First-principles data

* Pd6Ag2Sn (C2/m, monoclinic): r2SCAN meta-GGA R(450 nm) 54 %, R(550 nm) 61 %, R(633 nm) 63 %, R(650 nm) 63 %
* Sr5Rh3 (P63/mcm): r2SCAN meta-GGA R(450 nm) 46 %, R(550 nm) 45 %, R(633 nm) 47 %, R(650 nm) 49 %
* TmAu4 (I4/m, tetragonal): r2SCAN meta-GGA R(450 nm) 56 %, R(550 nm) 60 %, R(633 nm) 60 %, R(650 nm) 60 %
* Nb6MnGa (Pm-3, cubic): r2SCAN meta-GGA R(450 nm) 59 %, R(550 nm) 62 %, R(633 nm) 66 %, R(650 nm) 66 %
* SrLaAl (P63/mmc, hexagonal): r2SCAN meta-GGA R(450 nm) 51 %, R(550 nm) 55 %, R(633 nm) 58 %, R(650 nm) 58 %
* ScTiCu4GaAl (P4/mmm): r2SCAN meta-GGA R(450 nm) 42 %, R(550 nm) 38 %, R(633 nm) 47 %, R(650 nm) 48 %
* TmPd2Si (Pnma, orthorhombic): r2SCAN meta-GGA R(450 nm) 48 %, R(550 nm) 52 %, R(633 nm) 52 %, R(650 nm) 51 %
* Hf2TiAgN (P4/mmm, tetragonal): r2SCAN meta-GGA R(450 nm) 49 %, R(550 nm) 50 %, R(633 nm) 50 %, R(650 nm) 50 %